DFT results

Task: estimate the transition-state theory on HSE06-D3(BJ)//r2SCAN+rVV10 result for the reaction O-MoCl4* + H2S → O-MoCl3(SH)* + HCl (co-reactant's ligand exchange; following O-H* + MoCl5 → O-MoCl4* + HCl; the grafted Mo is bonded to one O of the surface) on SiO2(101) surface (α-cristobalite) bearing 4.9 OH/nm² as single silanols (1.63 nm² cell) (remark: r2SCAN+rVV10 missed its lab check on barriers; the products lie above the transition state).
Answer: log10 of the rate constant of crossing the barrier in s⁻¹ (from the adsorbed state, 300 °C) 7.2 and log10 of the rate constant of crossing the barrier in s⁻¹ (from the adsorbed state, 400 °C) 8.0

Q: What does transition-state theory on HSE06-D3(BJ)//r2SCAN+rVV10 with a ωB97M-V cluster correction give for the etch step (*N)SiF3 + HF(g) + HF(g) → *NH + HF(g) + SiF4(g) (HF breaking the last Si-N back bond, with a second HF as the proton's relay; once the site has reacted with 2 HF) on β-Si3N4(0001) slab capped with 6.0 OH/nm² and 6.0 NH/nm² (1.50 nm² cell) (remark: r2SCAN+rVV10 missed its lab check on barriers; the surface is metastable, as it has a lower form)?
A: The log10 of the rate constant of crossing the barrier in s⁻¹ (from the adsorbed state, 25 °C) is -15.1, the log10 of the rate constant of crossing the barrier in s⁻¹ (from the adsorbed state, 250 °C) is -3.6 and the log10 of the rate constant of crossing the barrier in s⁻¹ (from the adsorbed state, 600 °C) is 2.5.

Q: What does transition-state theory on RPBE//r2SCAN+rVV10 give for the ligand transfer F* + AlCl(CH3)2 → Cl* + AlF(CH3)2, which hands Cl to a top Zn atom (originally bonded to 4 F and 1 O; already with 1 Cl in place of as many F) on fluorinated wurtzite ZnO(10-10), with 11.9 F per nm² (1.34 nm² cell) (remark: r2SCAN+rVV10 missed its lab check on barriers; a higher saddle may lie on the way; a lower path may exist; the products lie above the transition state; the surface is metastable, as it has a lower form)?
A: The log10 of the rate constant of crossing the barrier in s⁻¹ (from the adsorbed state, 150 °C) is 10.4, the log10 of the rate constant of crossing the barrier in s⁻¹ (from the adsorbed state, 250 °C) is 10.8 and the log10 of the rate constant of crossing the barrier in s⁻¹ (from the adsorbed state, 350 °C) is 11.1.

Task: estimate the transition-state theory on rev-vdW-DF2//r2SCAN+rVV10 result for the reaction (O)2Hf(NEtMe)2* + H2O → (O)2Hf(NEtMe)(OH)* + HNEtMe (co-reactant's ligand exchange; following O-H* + Hf(NEtMe)4 → O-Hf(NEtMe)3* + HNEtMe and then O-H* + O-Hf(NEtMe)3* → (O)2Hf(NEtMe)2* + HNEtMe; the grafted Hf is bonded to three O of the surface) on hydroxylated monoclinic HfO2(-111) with 2.3×10¹⁴ cm⁻² terminal and 2.3×10¹⁴ cm⁻² bridging OH groups (1.31 nm² cell) (remark: r2SCAN+rVV10 missed its lab check on barriers; the products lie above the transition state).
Answer: log10 of the rate constant of crossing the barrier in s⁻¹ (from the adsorbed state, 100 °C) 4.9, log10 of the rate constant of crossing the barrier in s⁻¹ (from the adsorbed state, 200 °C) 6.6, log10 of the rate constant of crossing the barrier in s⁻¹ (from the adsorbed state, 300 °C) 7.7 and log10 of the rate constant of crossing the barrier in s⁻¹ (from the adsorbed state, 400 °C) 8.5